{"formula": "tantalum(III) nitride", "sg": "#189", "case": "C bound to the N vacancy, nearest neighbors of C: 5 Ta", "xc": "DFT (r2SCAN)", "shortest C-Ta distance [Å]": 2.07, "distance of C from the nearest ideal N site (a vacated one) [Å]": 0.01}